Computed values

Compound  Symmetry  Method  Result
Ta2Mg2O7  #2  MACE-MPA-0 (machine-learned potential)  shear modulus (VRH average) 53.77 GPa; E_Hill 139.6 GPa; Poisson's ratio (Voigt–Reuss–Hill average) 0.298; longitudinal sound velocity v_l (polycrystalline) 5.565 km/s; transverse sound velocity v_t of the polycrystalline aggregate 2.987 km/s; Debye temperature from elastic wave velocities 421.4 K
SrPdTe  I41md  PET-OMAD-S (machine-learned potential)  shear modulus (VRH average) 22.61 GPa; E_Hill 60.24 GPa; second-order elastic constant C11 87.74 GPa; second-order elastic constant C12 30.98 GPa; second-order elastic constant C13 47.28 GPa; second-order elastic constant C33 131.9 GPa
Pt3SSe3Te2  Cm  PET-OMAD-S (machine-learned potential)  shear modulus (VRH average) 28.45 GPa; E_Hill 73.46 GPa; Poisson's ratio (Voigt–Reuss–Hill average) 0.291; longitudinal sound velocity v_l (polycrystalline) 3.157 km/s; transverse sound velocity v_t of the polycrystalline aggregate 1.714 km/s; Debye temperature from elastic wave velocities 205.9 K
Ga2CuAgSe4  #82  SevenNet-0 (machine-learned potential)  shear modulus (VRH average) 16.48 GPa; E_Hill 44.74 GPa; second-order elastic constant C11 66.94 GPa; second-order elastic constant C12 45.34 GPa; second-order elastic constant C13 45.38 GPa; second-order elastic constant C33 64.74 GPa
Sb4SeSTe4  #6  PET-OMat-S+D3(BJ) (machine-learned potential)  shear modulus (VRH average) 19.44 GPa; E_Hill 49.35 GPa; Γ-point frequency of the computational cell's topmost phonon branch 213.8 cm^-1; mixing energy relative to Sb2SeTe2 and Sb2STe2 in the P2/m structure -0.464 meV per atom; Poisson's ratio (Voigt–Reuss–Hill average) 0.269
Co9Y2Lu  #166  SevenNet-0 (machine-learned potential)  shear modulus (VRH average) 31.28 GPa; E_Hill 85.77 GPa; second-order elastic constant C11 152.5 GPa; second-order elastic constant C12 98.60 GPa; second-order elastic constant C13 81.14 GPa; second-order elastic constant C33 171.3 GPa
PdFeP  #129  SevenNet-l3i5 (machine-learned potential)  shear modulus (VRH average) 57.01 GPa; E_Hill 157.6 GPa; second-order elastic constant C11 282.0 GPa; second-order elastic constant C12 163.4 GPa; second-order elastic constant C13 189.9 GPa; second-order elastic constant C33 397.7 GPa
CoMo2Ti3  #123  MACE-MPA-0 (machine-learned potential)  shear modulus (VRH average) 29.35 GPa; E_Hill 82.60 GPa; second-order elastic constant C11 206.2 GPa; second-order elastic constant C12 116.1 GPa; second-order elastic constant C13 112.9 GPa; second-order elastic constant C33 243.7 GPa
Cu4Pd8ScY3  #71  SevenNet-l3i5 (machine-learned potential)  shear modulus (VRH average) 28.60 GPa; E_Hill 79.15 GPa; Γ-point frequency of the computational cell's topmost phonon branch 202.4 cm^-1; mixing energy relative to ScPd2Cu and YPd2Cu in the I4/mmm structure -0.641 meV per atom; Poisson's ratio (Voigt–Reuss–Hill average) 0.384; longitudinal sound velocity v_l (polycrystalline) 4.188 km/s
Al2Pt5Ni  #139  PET-OMat-S (machine-learned potential)  shear modulus (VRH average) 82.50 GPa; E_Hill 218.5 GPa; Γ-point frequency of the computational cell's topmost phonon branch 240.2 cm^-1; Poisson's ratio (Voigt–Reuss–Hill average) 0.324; longitudinal sound velocity v_l (polycrystalline) 4.513 km/s; transverse sound velocity v_t of the polycrystalline aggregate 2.302 km/s
Al6P5As  #5  GFN1-xTB (tight binding)  shear modulus (VRH average) 36.56 GPa; E_Hill 93.34 GPa; Γ-point frequency of the computational cell's topmost phonon branch 395.1 cm^-1; Poisson's ratio (Voigt–Reuss–Hill average) 0.277; Vickers hardness predicted by an empirical model 5.521 GPa; longitudinal sound velocity v_l (polycrystalline) 6.842 km/s
NaLi3S4  C222  MACE-MPA-0 (machine-learned potential)  shear modulus (VRH average) 10.27 GPa; E_Hill 27.56 GPa; Γ-point frequency of the computational cell's topmost phonon branch 501.8 cm^-1; Poisson's ratio (Voigt–Reuss–Hill average) 0.343; longitudinal sound velocity v_l (polycrystalline) 5.254 km/s; transverse sound velocity v_t of the polycrystalline aggregate 2.571 km/s